Calculated properties

Task: estimate the DFT (PBE) result for a two-dimensional (2D) nanosheet of BCGaO.
Answer: electron band mass 0.49 mₑ